gaseous TaCl4(NiPr2)⁺, doublet, cation of: tetrachloro(diisopropylamido)tantalum by ωB97X-D3(BJ) (remark: the ion is at best metastable) -> largest chlorine–tantalum–nitrogen bond angle 128 degrees